{"compound": "Ca3NbBi5", "space_group": "#193", "method": "r²SCAN", "magnetic moment per atom [μB/atom]": 0.00}
{"compound": "Ba5W2O11", "space_group": "#1", "method": "r²SCAN", "magnetic moment per atom [μB/atom]": 0.00}